Simulation summary

Q: What does r²SCAN with HSE06 band edges give for a Pt interstitial in B-Nb2O5 (remark: a lower state may be missing; spin-orbit coupling matters here, and is left out; less sure for a partly filled d or f shell; an unsure finite-size correction; the carriers may be the host's own; a charge may not be stable; the host's gap is unsure)?
A: The (6+/5+) thermodynamic transition level above the valence band edge is 0.48 eV and the (6+/5+) thermodynamic transition level below the conduction band edge is 3.58 eV.